First-principles data

Task: estimate the r2SCAN on HSE06 geometries result for Cu incorporated on the Ge sublattice in tetragonal germania (charge 0, spin 3/2, about Cs symmetry, nucleus: Cu with 6 O at 1.90 to 1.98 Å, part of the defect and with the most spin) (remark: transition-metal guests' couplings missed their lab check; the orbital term is left out, and may be large).
Answer: ⁶³Cu anisotropic hyperfine constant b (A∥ = a + 2b) -8.69 MHz

Q: What does DD-PBE0 on HSE06 geometries give for S on O's site next to interstitial Cu in α-quartz SiO2 (P3221) (charge 0, spin 1/2, about C1 symmetry, nucleus: Cu with 2 O at 2.15 to 2.22 Å, 1 S at 2.22 Å and 1 Si at 2.26 Å, part of the defect and with the most spin) (remark: transition-metal guests' couplings missed their lab check; this charge is never the stable one; the orbital term is left out, and may be large)?
A: The ⁶³Cu anisotropic hyperfine constant b (A∥ = a + 2b) is 74.4 MHz.

Q: What does r2SCAN on HSE06 geometries give for the Cu interstitial adjacent to N incorporated on the O sublattice in α-aluminum oxide (R-3c, rhombohedral) (charge +1, spin 1/2, about C1 symmetry, nucleus: Cu with 1 N at 1.90 Å, 5 O at 1.96 to 2.05 Å and 2 Al at 2.22 to 2.25 Å, part of the defect and with the most spin) (remark: transition-metal guests' couplings missed their lab check; the orbital term is left out, and may be large)?
A: The ⁶³Cu anisotropic hyperfine constant b (A∥ = a + 2b) is 234 MHz.